{"compound": "bixbyite Y₂O₃", "system": "yttrium vacancy defect, charge +2, spin 3/2, on the Y site with 6 O at a mean 2.28 Å, about C2 symmetry, nucleus: Y with 6 O at 2.20 to 2.40 Å, 2.4 Å from the atom with the most spin, mean of 2 alike", "method": "HSE06", "remark": "the state is in doubt; the ground state is unsure; the isotropic part lacks core polarization", "⁸⁹Y principal hyperfine coupling constant (smallest in magnitude) [MHz]": 0.76, "intermediate-magnitude principal value of the ⁸⁹Y hyperfine tensor [MHz]": 1.38, "yttrium-89 principal hyperfine coupling of greatest magnitude [MHz]": 1.42}